First-principles data

| Formula | System | Theory | Remark | d<sub>min</sub>(Ca–X), X = any neighbouring atom [angstrom] |
|---|---|---|---|---|
| added Ca atom in a-InGaZnO<sub>4</sub> | charge +2, mean over cells' lowest sites | r2SCAN | this method missed its lab check; a learned potential made the glass | 2.25 |
| additional Ca atom in F-doped silica glass (SiOF) with 7% F | charge 0, mean over cells' lowest sites | r2SCAN | this method missed its lab check; the glass is a bond-switching model | 2.13 |
| added Ca atom in a-Al<sub>2</sub>O<sub>3</sub> | charge +2, mean over cells' lowest sites | r2SCAN | this method missed its lab check; a learned potential made the glass | 2.24 |
| a-SiOC with 9% C and no H, with a single Ca interstitial | charge +2, mean over cells' lowest sites | r2SCAN | this method missed its lab check; the glass is a bond-switching model | 2.36 |